Simulation summary

PET-MAD-S 1.6 (machine-learned potential) gives Al5 N4 Sb1 [R3m] (remark: doubtful: the cell is unstable against strain in DFT) a G_Hill of 30.17 GPa, a polycrystalline Young's modulus (Hill) of 82.89 GPa, an elastic constant C11 of 276.3 GPa, an elastic constant C12 of 103.3 GPa, an elastic constant C13 of 14.67 GPa and an elastic constant C33 of 203.3 GPa. PBEsol gives IrIn2 [I4/mcm] a G_Hill of 45.62 GPa, a polycrystalline Young's modulus (Hill) of 120.9 GPa, an elastic constant C11 of 160.9 GPa, an elastic constant C12 of 115.1 GPa, an elastic constant C13 of 74.25 GPa and an elastic constant C33 of 191.7 GPa. PET-OMAD-S (machine-learned potential) predicts that Pb1 Se2 Sn2 Te1 [P3m1] has a G_Hill of 23.04 GPa, a polycrystalline Young's modulus (Hill) of 59.32 GPa, an elastic constant C11 of 77.08 GPa, an elastic constant C12 of 24.20 GPa, an elastic constant C13 of 38.62 GPa and an elastic constant C33 of 61.55 GPa. MACE-MPA-0 (machine-learned potential) predicts that Cs2 F5 O1 Ta1 [I4mm] has a G_Hill of 3.18 GPa, a polycrystalline Young's modulus (Hill) of 8.75 GPa, an elastic constant C11 of 14.04 GPa, an elastic constant C12 of 10.53 GPa, an elastic constant C13 of 9.49 GPa and an elastic constant C33 of 20.75 GPa. MACE-MPA-0+D3(BJ) (machine-learned potential) gives Bi2 Ge2 Se5 Te1 [Cm] a G_Hill of 14.16 GPa, a polycrystalline Young's modulus (Hill) of 36.30 GPa, a largest normal-mode wavenumber at the simulation cell's Brillouin-zone center of 288.2 cm⁻¹, a ΔE_mix vs. P-31m GeBiTe3 and P-31m GeBiSe3 of 5.409 meV atom⁻¹ and a Poisson's ratio (Hill) of 0.282. SevenNet-0 (machine-learned potential) gives As1 Ga1 O4 [Cmmm] a G_Hill of 100.8 GPa, a polycrystalline Young's modulus (Hill) of 254.2 GPa, a Poisson's ratio (Hill) of 0.261, a longitudinal acoustic velocity (polycrystalline average) of 7.362 km s⁻¹, an isotropic aggregate VS of 4.190 km s⁻¹ and a ΘD (elastic) of 642.4 K. PET-OMat-S (machine-learned potential) gives Au5 Rh3 Ta4 [Cm] a G_Hill of 49.14 GPa, a polycrystalline Young's modulus (Hill) of 135.8 GPa, a largest normal-mode wavenumber at the simulation cell's Brillouin-zone center of 185.2 cm⁻¹, a ΔE_mix vs. Cmcm TaRh2 and Cmcm TaAu2 of 23.16 meV atom⁻¹, a Poisson's ratio (Hill) of 0.382 and a longitudinal acoustic velocity (polycrystalline average) of 3.930 km s⁻¹. PBEsol gives Ba2 Pb1 S1 Sr1 Te3 [Pm] a G_Hill of 18.64 GPa, a polycrystalline Young's modulus (Hill) of 47.27 GPa, a largest normal-mode wavenumber at the simulation cell's Brillouin-zone center of 166.5 cm⁻¹, a ΔE_mix vs. P2/m Ba2SrPbTe4 and P2/m Ba2SrPbS4 of 22.76 meV atom⁻¹, a Poisson's ratio (Hill) of 0.268 and a longitudinal acoustic velocity (polycrystalline average) of 3.223 km s⁻¹. PBEsol gives In3AlAs2Bi2 [P3m1] a G_Hill of 16.91 GPa, a polycrystalline Young's modulus (Hill) of 45.05 GPa, an elastic constant C11 of 65.93 GPa, an elastic constant C12 of 34.05 GPa, an elastic constant C13 of 29.47 GPa and an elastic constant C33 of 85.68 GPa. PET-MAD-S 1.6 (machine-learned potential) gives As1 Cu1 Zn1 [P6_3mc] a G_Hill of 32.08 GPa, a polycrystalline Young's modulus (Hill) of 84.72 GPa, an elastic constant C11 of 163.4 GPa, an elastic constant C12 of 71.57 GPa, an elastic constant C13 of 39.37 GPa and an elastic constant C33 of 107.2 GPa. MACE-MPA-0 (machine-learned potential) gives Ti2V3Cu [R-3m] a G_Hill of 47.71 GPa, a polycrystalline Young's modulus (Hill) of 127.5 GPa, an elastic constant C11 of 182.0 GPa, an elastic constant C12 of 113.4 GPa, an elastic constant C13 of 88.31 GPa and an elastic constant C33 of 220.8 GPa. SevenNet-0 (machine-learned potential) gives Pt2 Si1 Zn2 [P-3m1] a G_Hill of 25.16 GPa, a polycrystalline Young's modulus (Hill) of 71.48 GPa, an elastic constant C11 of 191.2 GPa, an elastic constant C12 of 147.1 GPa, an elastic constant C13 of 131.8 GPa and an elastic constant C33 of 161.5 GPa.